Simulation summary

- amorphous In-Ga-Zn oxide (In:Ga:Zn = 2:1:2), In atom (bonded to 5 O; 3.08 Å from the defect) at interstitial H (charge +1; as a hydroxyl; nearest metals In at 2.5 Å, Zn at 2.7 Å, In at 2.8 Å, Ga at 2.9 Å and In at 3.1 Å): LAK on r2SCAN geometries (remark: such values missed their lab check, which had only other elements; a learned potential made the glass) QCC C_Q for In-115 171 MHz
- bare Pt(111), reaction Ru(tmm)(CO)3 → Ru(tmm)(CO)2* + CO* (Ru(tmm)(CO)3 = tricarbonyl(trimethylenemethane)ruthenium) at a full inhibitor layer of (dimethylamino)trimethylsilane (bound by SiMe3(NMe2) → SiC5H14N* + ½ H2; 1.8 per nm²), 1.67 nm² cell: rev-vdW-DF2//r2SCAN+rVV10 (remark: not checked against measurements; the inhibitors move aside, over an unknown barrier; the top may be a constrained point on the way into the layer) E_TS relative to the separated reactants 0.61 eV, TS energy on the inhibited surface relative to that on the uninhibited surface, each at its best site 3.61 eV
- hydrogenated amorphous silicon carbonitride (SiCN:H) with 21% H (modelled as Si46N32C26H28), reaction Si-N + NH3 → Si-NH2 + H-N of one molecule with one Si-N bond, at one 1.81 Å bond picked as typical, with the attacked Si bonded to 3 N and 1 C, and the leaving N to 3 Si at angles of 113° and 121° to the bond: r2SCAN+rVV10 (remark: not checked against measurements; the glass is a bond-switching model; this glass's gap and easiest reactions may be those of defects) encounter complex energy relative to the infinitely separated molecule and glass 0.23 eV
- (111) face of germanium capped with hydrogen atoms, neutral C atom on Ge's site, 1.25 nm² surface cell: rev-vdW-DF2//r2SCAN+rVV10 (remark: r2SCAN+rVV10 missed its lab check) segregation energy from the eighth atomic layer to the top atomic layer (negative if favourable) -1.2 eV, segregation energy from the eighth atomic layer to the second atomic layer (negative if favourable) -0.51 eV, segregation energy from the eighth atomic layer to the third atomic layer (negative if favourable) -0.26 eV, segregation energy from the eighth atomic layer to the fourth atomic layer (negative if favourable) -0.05 eV
- the gas-phase addition RuO4 + CH3OH → RuO2(OHCH2O)(OH): PW6B95-D3(BJ)//ωB97X-D3(BJ) (remark: not checked against measurements; spin-contaminated) enthalpic barrier at 298 K from infinitely separated reactants along the singlet reaction path 61.4 kJ/mol
- adsorbed HCOO on the (110) surface of molybdenum, surface cell area 1.12 nm²: r2SCAN+rVV10//rev-vdW-DF2 coverage-dependent average formation energy per adsorbate, θ = 0.9 nm⁻², relative to H2O, CH4 and H2 in the gas phase -0.10 eV, coverage-dependent average formation energy per adsorbate, θ = 2.7 nm⁻², relative to H2O, CH4 and H2 in the gas phase -0.15 eV, coverage-dependent average formation energy per adsorbate, θ = 3.6 nm⁻², relative to H2O, CH4 and H2 in the gas phase -0.17 eV, coverage-dependent average formation energy per adsorbate, θ = 7.1 nm⁻², relative to H2O, CH4 and H2 in the gas phase -0.06 eV, coverage-dependent average formation energy per adsorbate, θ = 8.0 nm⁻², relative to H2O, CH4 and H2 in the gas phase 0.26 eV, coverage-dependent average formation energy per adsorbate, θ = 10.7 nm⁻², relative to H2O, CH4 and H2 in the gas phase 0.98 eV
- a-InGaZnO4 cooled at a rate of 3 × 10¹² K/s, O atom (bonded to 1 In and 2 Ga; 2.94 Å from the defect) at an O vacancy holding one H (charge +1; as H on metal; the missing O was bonded to 3 In; nearest metals In at 2.1 Å, In at 2.1 Å, In at 2.2 Å, Zn at 2.9 Å and Ga at 3.4 Å): r2SCAN (remark: not checked against measurements; a learned potential made the glass; without the cell's charged background, about 0.2 eV higher per unit of positive charge; with the core hole its sign may differ) initial-state O 1s binding energy relative to the average for oxygen in the defect-free film 0.77 eV, initial-state O 1s core-level binding energy shift relative to the same atom in the defect-free structure 0.15 eV
- amorphous In-Ga-Zn-O (In:Ga:Zn = 1:2:1), In atom (bonded to 6 O; 3.46 Å from the defect) at an O vacancy (charge 0; the missing O was bonded to 1 Ga and 3 Zn; nearest metals Zn at 1.5 Å, Zn at 1.6 Å, Zn at 1.6 Å, Ga at 2.7 Å and In at 3.5 Å): HSE06 on r2SCAN geometries (remark: such values missed their lab check, which had only other elements; a learned potential made the glass; the sign means little, as η is near 1) QCC C_Q for In-115 -103 MHz